{"compound": "reaction SeH(NH₂)⁺(g) → Se(NH₂)⁺(g) + H(g)", "method": "ωB97M-V//ωB97X-D3(BJ)", "remark": "not checked against measurements; spin-contaminated", "dissociation energy at 0 K [eV]": 2.92}